First-principles data

Q: What does HSEsol give for L12 IrMn₃?
A: The m_spin(Mn) is 4.17 μB.
Measurements on IrMn3 (Pm-3m) find an ordered moment of 2.6 μB (L12 (AuCu3 type), for Mn).

Task: estimate the revPBE result for trimanganese silicide [Fm-3m].
Answer: m_spin(Mn) 2.56 μB
When it is measured, the ordered moment is 1.72 μB (DO3, for Mn, B site).